amorphous InGaZnO$_4$ with a low mass density of 5.24 g cm⁻³, O atom (neighbours Ga at 1.84 Å (which has 4 O), Ga at 1.93 Å (5 O), In at 2.11 Å (5 O); 2.54 Å from the defect) at an O vacancy holding one H (charge +1; as H on metal; the missing O was bonded to 1 In, 1 Ga and 1 Zn; nearest metals Zn at 1.9 Å, In at 2.2 Å, Zn at 2.7 Å, Ga at 2.9 Å and In at 3.2 Å)
functional: r2SCAN ΔSCF
remark: not checked against measurements; a learned potential made the glass; without the cell's charged background, about 0.2 eV higher per unit of positive charge
core-level O 1s binding-energy shift (relative to its element's mean in the defect-free film): 0.73 eV

bare m-HfO$_2$(-111) surface, O atom (bonded to C, and to Hf of the surface; O-C 1.17 Å, O-surface Hf 2.48 Å; one of 2 alike) of intact adsorbed Mo(CO)6, surface concentration Γ = 0.76 nm⁻²
functional: PBEsol ΔSCF on r2SCAN+rVV10 geometries
remark: not checked against measurements
core-level O 1s binding-energy shift (relative to O bonded to C in gaseous hexacarbonylmolybdenum): -1.72 eV

alpha-quartz SiO$_2$, complex formed by a Mg dopant on a Si site and a K interstitial defect, charge -1, atom: O with 1 Si at 1.55 Å, 1 Mg at 1.87 Å and 1 K at 2.82 Å, 1.9 Å from the defect
functional: r2SCAN ΔSCF
remark: such values missed their lab check
core-level O 1s binding-energy shift (relative to the perfect crystal): -3.25 eV
initial-state part of the O 1s shift (relative to the perfect crystal): -3.00 eV
final-state (screening) part of the O 1s shift (relative to the perfect crystal): -0.25 eV

beta-Ga$_2$O$_3$ in C2/m, monoclinic, H interstitial defect, charge +1, atom: O with 1 H at 1.07 Å, 3 Ga at 1.93 to 2.12 Å and 1 O at 2.46 Å, 1.1 Å from the defect
functional: HSE06 ΔSCF on r2SCAN geometries
remark: such values missed their lab check; r2SCAN's shift here is over 25% off that measured for like bonds
core-level O 1s binding-energy shift (relative to the same site in the perfect crystal): 2.03 eV
core-level O 1s binding-energy shift (relative to the mean over O's sites in the perfect crystal): 2.16 eV

bilayer of a-HfO$_2$ on top of a-SiO$_2$, O atom (bonded to 1 Si at 1.62 Å and 2 Hf at 2.20 to 2.22 Å; 2.5 Å from the defect's centre; 0.2 Å into the amorphous HfO2 from the interface) at an O vacancy with added F (charge -1; 1.6 Å into the amorphous HfO2 from the interface) in a stack
functional: HSE06 ΔSCF
remark: atoms' shifts narrowly missed their lab check; one small model of the interface; includes a wider rearrangement of the stack; atoms move off their sites
core-level O 1s binding-energy shift (relative to the same atom without the defect): -2.00 eV

β-Si$_3$N$_4$ (0001) with surface densities of 6.0 nm⁻² for NH$_2$ and 6.0 nm⁻² for NH, O atom (bonded to H and C; accepting an H bond from N, donating an H bond to O) of intact adsorbed hexafluoroacetylacetone (enol), surface concentration Γ = 0.67 nm⁻²
functional: r2SCAN ΔSCF on r2SCAN+rVV10 geometries
remark: not checked against measurements; at best metastable, as a reacted form is lower
core-level O 1s binding-energy shift (relative to O bonded to H and C in gaseous Hhfac): -4.41 eV
initial-state part of the O 1s shift (relative to O bonded to H and C in gaseous Hhfac): -3.49 eV
final-state (screening) part of the O 1s shift (relative to O bonded to H and C in gaseous Hhfac): -0.92 eV

amorphous mixed oxide of indium, gallium and zinc in the atomic proportions 2:1:1, O atom (neighbours Zn at 1.91 Å (which has 4 O), Zn at 1.98 Å (4 O), In at 2.20 Å (5 O), In at 2.39 Å (6 O); 2.67 Å from the defect) at an O vacancy (charge +2; the missing O was bonded to 3 In and 1 Zn; nearest metals In at 2.2 Å, In at 2.6 Å, Zn at 2.7 Å, In at 2.7 Å and In at 3.3 Å)
functional: HSE06 ΔSCF on r2SCAN geometries
remark: not checked against measurements; a learned potential made the glass; includes a lasting rearrangement of the glass; without the cell's charged background, about 0.2 eV higher per unit of positive charge
core-level O 1s binding-energy shift (relative to its element's mean in the defect-free film): 0.31 eV

Al2O3 on GaN(0001), O atom (bonded to 3 Al at 1.77 to 2.08 Å; 3.0 Å from the defect's centre; 3.4 Å into the amorphous Al2O3 from the interface at the Ga face (0001) of GaN) at an O vacancy (charge +2; 0.8 Å into the amorphous Al2O3 from the interface at the Ga face (0001) of GaN) in a stack
functional: HSE06 ΔSCF
remark: atoms' shifts narrowly missed their lab check; one small model of the interface; the glass has partly ordered; includes a wider rearrangement of the stack
core-level O 1s binding-energy shift (relative to the mean line inside the amorphous Al2O3 without the defect): 0.15 eV